DFT results

When MoGeSi (space group I4mm) (+1.5% uniaxial strain along [001], other dimensions held) is calculated with MACE-MPA-0 (machine-learned potential), the energy relative to the unstrained cell is 3.646 meV/atom and the uniaxial stress, positive in tension is 5.261 GPa. When BN (boron nitride) (space group No. 187) ([1-100]–[0001] shear strain: +0.75%) is calculated with vdW-DF-cx, the energy relative to the unstrained cell is 0.014 meV/atom and the shear stress is 0.069 GPa. When Mg2TiSn3O10 (space group No. 8) ((001)-plane biaxial strain: +2.25%) is calculated with MACE-MPA-0 (machine-learned potential), the energy relative to the unstrained cell is 11.61 meV/atom and the mean in-plane stress, positive in tension is 6.093 GPa. We ran PET-MAD-S 1.6 (machine-learned potential) on CuAu-I ordered InGaAs2 (uniaxially strained by +3% along [110]) and found that its energy relative to the unstrained cell is 4.359 meV/atom and its uniaxial stress, positive in tension is 1.830 GPa.